Ru-site Y in amorphous Ru$_{50}$Zr$_{50}$, site-averaged by PBEsol on r2SCAN geometries (remark: not checked against measurements; a learned potential made the glass; only 1 site gave a value; sites were chosen for an easy hop of the host's atom) → activation barrier for a jump into an adjacent vacant Ru site 0.20 eV